Calculated properties

formula & space group & method & formation energy per atom [eV atom⁻¹] \\
\hline
La$_{4}$AgIn & P4/mmm & DFT-PBEsol & -0.2 \\